r2SCAN predicts that W3Ni2Ir2 (space group Cmmm) has a C44 of 81.5 GPa, a C55 of 177 GPa and a C66 of 178 GPa.